Simulation summary

Cr2 Ni1 S4 (space group C2/m, No. 12) was studied in r2SCAN, where its heat of formation equals -0.9 eV/atom.

C$_9$H$_8$Br$_2$O (space group P2$_1$/c, No. 14) was studied in r2SCAN+rVV10, where its heat of formation equals -0.1 eV/atom.

Within r2SCAN+rVV10, Ba1 Pd1 Sb1 (space group I4$_1$md, No. 109) is found to have a heat of formation of -1.0 eV/atom.

Ag2 Yb1 (space group Imma, No. 74) was studied in r2SCAN, where its heat of formation equals -0.3 eV/atom.